Formula	Space group	Case	Method	Remark	Result
CuPtF6	R-3	-2% uniaxial strain along [0001]	DFT (r2SCAN)	-	frequency of the lowest Γ-point optical mode (negative values denote imaginary frequencies) -1120 cm⁻¹
MoSe2	P-6m2	-	rVV10	-	frequency of the lowest Γ-point optical mode (negative values denote imaginary frequencies) 153.9 cm⁻¹
Zn6SeTe5	No. 156	-	DFT (r2SCAN)	-	frequency of the lowest Γ-point optical mode (negative values denote imaginary frequencies) 27.25 cm⁻¹; direction-averaged lattice contribution to the thermal conductivity at room temperature 9.223 W/(m·K); lattice thermal conductivity perpendicular to the c axis at room temperature 10.00 W/(m·K); orientation-averaged phonon thermal conductivity at room temperature for isotopically pure material 9.532 W/(m·K)
SrAg2Ga	R-3m	-	DFT-PBEsol	-	frequency of the lowest Γ-point optical mode (negative values denote imaginary frequencies) 46.89 cm⁻¹
indium gold antimonide InAu2Sb	No. 166	-	PET-OMat-S (machine-learned potential)	doubtful: it relaxed to a cell whose proportions differ from the given one's by over 8%	frequency of the lowest Γ-point optical mode (negative values denote imaginary frequencies) 72.16 cm⁻¹
Pt2AgGa2	P-3m1	-	AM05	-	frequency of the lowest Γ-point optical mode (negative values denote imaginary frequencies) 68.40 cm⁻¹
Ca-Pd-Au compound CaPdAu	No. 74	-	PET-OMat-S (machine-learned potential)	-	frequency of the lowest Γ-point optical mode (negative values denote imaginary frequencies) 53.85 cm⁻¹
Sc-Hf-Ir compound ScHfIr2	No. 65	-	DFT-PBEsol	-	frequency of the lowest Γ-point optical mode (negative values denote imaginary frequencies) 45.35 cm⁻¹; electron-phonon coupling constant λ 0.345; electron mean free path λ (300 K) 13.26 nm
Ba2N (dibarium nitride)	No. 129	-	PET-MAD-S 1.6 (machine-learned potential)	-	frequency of the lowest Γ-point optical mode (negative values denote imaginary frequencies) 36.02 cm⁻¹
Zn5S3SeTe	No. 160	-	DFT (r2SCAN)	-	frequency of the lowest Γ-point optical mode (negative values denote imaginary frequencies) 37.00 cm⁻¹
SrCrF6	P312	on the lattice of SrMoF6	DFT-PBEsol	-	frequency of the lowest Γ-point optical mode (negative values denote imaginary frequencies) 59.99 cm⁻¹
BeHg4SSe4	R3m	-	DFT-PBEsol	-	frequency of the lowest Γ-point optical mode (negative values denote imaginary frequencies) 16.85 cm⁻¹
Al8P4As3Sb	No. 156	-0.75% uniaxial strain along [11-20]	SevenNet-0 (machine-learned potential)	-	frequency of the lowest Γ-point optical mode (negative values denote imaginary frequencies) 32.64 cm⁻¹
ordered InAs0.4Sb0.6	No. 44	-4.5% biaxial strain in the (001) plane	DFT (r2SCAN)	-	frequency of the lowest Γ-point optical mode (negative values denote imaginary frequencies) 30.75 cm⁻¹
cerium silver germanide CeAgGe	No. 186	-	DFT-PBEsol	-	frequency of the lowest Γ-point optical mode (negative values denote imaginary frequencies) 64.71 cm⁻¹
Rh2ZnAl	Fm-3m	+2% uniaxial strain along [001]	MACE-MPA-0 (machine-learned potential)	-	frequency of the lowest Γ-point optical mode (negative values denote imaginary frequencies) 174.5 cm⁻¹
InAl3P3Sb	No. 25	+1.5% biaxial strain in the (001) plane	DFT (r2SCAN)	-	frequency of the lowest Γ-point optical mode (negative values denote imaginary frequencies) 68.40 cm⁻¹
CsLiCu2Br4	I222	-1% uniaxial strain along [100]	DFT (r2SCAN)	-	frequency of the lowest Γ-point optical mode (negative values denote imaginary frequencies) 12.67 cm⁻¹; one-third of the trace of the high-frequency dielectric tensor 3.019; polarization-averaged long-wavelength refractive index 1.738
Bi3SbS3Te3	No. 6	-0.8% uniaxial strain along [010]	rVV10	-	frequency of the lowest Γ-point optical mode (negative values denote imaginary frequencies) -30.83 cm⁻¹
Ti-Au compound Ti3Au	No. 123	+2% biaxial strain in the (001) plane	DFT (r2SCAN)	-	frequency of the lowest Γ-point optical mode (negative values denote imaginary frequencies) 102.6 cm⁻¹
LaNi2BiC	Cmcm	-	DFT-PBEsol	-	frequency of the lowest Γ-point optical mode (negative values denote imaginary frequencies) 52.57 cm⁻¹
Mn-Sn compound MnSn	No. 198	-	PET-OMat-S (machine-learned potential)	-	frequency of the lowest Γ-point optical mode (negative values denote imaginary frequencies) 82.13 cm⁻¹
silver mercury aluminum telluride AgHgAlTe3	No. 8	-	DFT (r2SCAN)	-	frequency of the lowest Γ-point optical mode (negative values denote imaginary frequencies) 21.99 cm⁻¹
In5AlP4Sb2	No. 156	+1.5% uniaxial strain along [1-100], other dimensions held	GAM	-	frequency of the lowest Γ-point optical mode (negative values denote imaginary frequencies) 26.46 cm⁻¹